Crystal	Case	Theory	Remark	Result
θ-CuAl2(101) (Al/Cu termination) with a CH3CH(CH2)CH3 adlayer	1.41 nm² cell	r2SCAN+rVV10//rev-vdW-DF2	not checked against measurements	ΔEf per adsorbate at 0.7 nm^-2 vs. CH4(g) and H2(g), mean 2.20 eV; ΔEf per adsorbate at 1.4 nm^-2 vs. CH4(g) and H2(g), mean 2.19 eV; ΔEf per adsorbate at 2.1 nm^-2 vs. CH4(g) and H2(g), mean 2.16 eV; ΔEf per adsorbate at 2.8 nm^-2 vs. CH4(g) and H2(g), mean 2.14 eV; ΔEf per adsorbate at 3.6 nm^-2 vs. CH4(g) and H2(g), mean 2.14 eV; ΔEf per adsorbate at 4.3 nm^-2 vs. CH4(g) and H2(g), mean 2.16 eV
Ir(100) with an adlayer of C atoms	1.19 nm² cell	r2SCAN+rVV10//rev-vdW-DF2	the surface itself rearranges	ΔEf per adsorbate at 10.1 nm^-2 vs. CH4(g) and H2(g), mean 1.58 eV; ΔEf per adsorbate at 15.1 nm^-2 vs. CH4(g) and H2(g), mean 2.02 eV
CH3O-covered Al-terminated Ni2Al3(10-11)	1.21 nm² cell	optB88-vdW//rev-vdW-DF2	not checked against measurements; the surface itself rearranges	average formation energy per adsorbate at a coverage of 8.3 nm⁻², relative to gas-phase CH4, H2O and H2 -0.58 eV; average formation energy per adsorbate at a coverage of 9.1 nm⁻², relative to gas-phase CH4, H2O and H2 -0.52 eV; average formation energy per adsorbate at a coverage of 10.8 nm⁻², relative to gas-phase CH4, H2O and H2 -0.32 eV